| Crystal | Space group | Method | Remark | Density of states within about 0.2 eV of the Fermi level [states/eV per atom] | Spin polarisation near the Fermi level [%] | Largest spin moment on one atom [μB] |
|---|---|---|---|---|---|---|
| FeRh₄ | I4/mmm | HSEsol | not the ground state | 0.678 | -12.77 | 3.606 |